{"compound": "amorphous InGaZnO4 of low density (5.24 g/cm³)", "system": "Zn atom (bonded to 4 O; 3.72 Å from the defect) at an O vacancy (charge 0; the missing O was bonded to 1 Ga and 2 Zn; nearest metals Ga at 1.6 Å, Zn at 1.7 Å, Zn at 2.1 Å, Zn at 2.9 Å and Ga at 3.0 Å)", "method": "r2SCAN", "remark": "such values missed their lab check; a learned potential made the glass; includes a lasting rearrangement of the glass", "zinc-67 quadrupolar coupling C_Q [MHz]": 24.1, "asymmetry parameter of the nuclear quadrupole interaction": 0.58}